{"formula": "slab model of the tetragonal HfO2 (101) surface (P42/nmc, free-standing, 6 cation layers)", "case": "indexed on a 3.6 × 3.6 × 5.2 Å cell, with 2 H2O taken up on each face, doped with 1 La for Hf and 1 interstitial H per 45 Å² cell, dopants in the second cation layer at the face with the lower vacuum level before doping", "xc": "r2SCAN on r2SCAN+rVV10 geometries", "remark": "not checked against measurements; the doped film is only metastable", "dissolution energy of hexagonal La2O3 together with H2O (displaced host cations form monoclinic HfO2) [eV per La]": -0.355}